{"formula": "Ag2AlFeCl6I2", "sg": "P1, triclinic", "case": "(1,1) superlattice", "xc": "HSE06", "remark": "doubtful: it relaxed to a cell whose proportions differ from the given one's by over 8%", "theoretical E_g [eV]": 2.59}
{"formula": "Zr4TaWAu2", "sg": "P4/mmm", "case": "1 + 1 superlattice", "xc": "TPSS", "theoretical E_g [eV]": 0.00}
{"formula": "MgP2", "sg": "I4_122, tetragonal", "xc": "HSE06", "theoretical E_g [eV]": 2.04}
{"formula": "ZrO2", "sg": "Pnma, orthorhombic", "xc": "vdW-DF-cx", "theoretical E_g [eV]": 4.00, "expt.": "ZrO2 (phase not stated): band gap 5.8 eV (indirect)"}
{"formula": "CaMgPb2P4", "sg": "P222_1, orthorhombic", "case": "(2,2) superlattice", "xc": "r2SCAN", "theoretical E_g [eV]": 0.81}
{"formula": "UCuP2", "sg": "P4/nmm, tetragonal", "xc": "HSE06", "theoretical E_g [eV]": 0.00}
{"formula": "ZrTiGe2O8", "sg": "I-4m2", "case": "1 + 1 superlattice", "xc": "GW (G0W0@r2SCAN)", "theoretical E_g [eV]": 4.70}
{"formula": "MgCoNiIn", "sg": "F-43m, cubic", "xc": "PBEsol+DMFT", "theoretical E_g [eV]": 0.00}